HSE06 predicts that NbMnNiAl (F-43m, no. 216) (remark: doubtful: a missing or small moment may come from starting with too little spin, or none) has a lowest Γ-point phonon frequency excluding acoustic modes (imaginary reported as negative) of 212.6 cm-1.

PBEsol gives Th2ZrO6 (P-3m1, no. 164) a lowest Γ-point phonon frequency excluding acoustic modes (imaginary reported as negative) of -69.67 cm-1, an average ε∞ of 5.261, a direction-averaged n(0) of 2.294 and an extraordinary minus ordinary refractive index of -0.009.

PBEsol gives Be3PbS4 (P-43m, no. 215) a lowest Γ-point phonon frequency excluding acoustic modes (imaginary reported as negative) of 89.68 cm-1, an average ε∞ of 7.779, a direction-averaged n(0) of 2.789 and an extraordinary minus ordinary refractive index of 0.000.

PBEsol predicts that Na2TlPS4 (I-42m, no. 121) has a lowest Γ-point phonon frequency excluding acoustic modes (imaginary reported as negative) of 34.45 cm-1, an average ε∞ of 5.139, a direction-averaged n(0) of 2.267 and an extraordinary minus ordinary refractive index of 0.168.

HSE06 predicts that La2Cu4P3 (I-4m2, no. 119) has a lowest Γ-point phonon frequency excluding acoustic modes (imaginary reported as negative) of -41.65 cm-1.

PBEsol predicts that Sr2AuIn (Amm2, no. 38) has a lowest Γ-point phonon frequency excluding acoustic modes (imaginary reported as negative) of 60.71 cm-1.

MACE-MPA-0 (machine-learned potential) gives MnFeCo3Pt3 (P4mm, no. 99) a lowest Γ-point phonon frequency excluding acoustic modes (imaginary reported as negative) of 88.72 cm-1.

SCAN predicts that Ag2PtF6 (P-3m1, no. 164) has a lowest Γ-point phonon frequency excluding acoustic modes (imaginary reported as negative) of -103.1 cm-1.

MACE-MPA-0 (machine-learned potential) predicts that BaPd2Si2 (P4/nmm, no. 129) has a lowest Γ-point phonon frequency excluding acoustic modes (imaginary reported as negative) of 43.95 cm-1.

PET-MAD-S 1.6 (machine-learned potential) gives W4Ge3Si5 (Cm, no. 8) a lowest Γ-point phonon frequency excluding acoustic modes (imaginary reported as negative) of 111.6 cm-1.

PBEsol predicts that lithium hexafluorotantalate (P42/mcm, no. 132) has a lowest Γ-point phonon frequency excluding acoustic modes (imaginary reported as negative) of -143.5 cm-1, an average ε∞ of 2.349, a direction-averaged n(0) of 1.532 and an extraordinary minus ordinary refractive index of 0.000.

r2SCAN+D3(BJ) predicts that CS14 (R-3m) (at 3 GPa) has a lowest Γ-point phonon frequency excluding acoustic modes (imaginary reported as negative) of 37.38 cm-1.